{"formula": "zinc-blende CSi", "case": "pair made of B substituting for Si and a missing Si atom (BSi–VSi), 3C polytype, charge -1, spin 1, about Cs symmetry, nucleus: Si with 4 C at 1.84 to 1.90 Å, 3.73 Å from the atom with the most spin, mean of 2 alike", "xc": "r2SCAN on HSE06 geometries", "remark": "the ground state is unsure; may be spin-contaminated", "Voronoi spin population of the atom [electrons]": 0.007}
{"formula": "monoclinic HfO2", "sg": "P21/c", "case": "Pb on Hf's site, charge +1, spin 1/2, about C1 symmetry, nucleus: Pb with 7 O at 2.10 to 2.35 Å, part of the defect, 2.35 Å from the atom with the most spin", "xc": "DD-PBE0 on HSE06 geometries", "Voronoi spin population of the atom [electrons]": -0.003}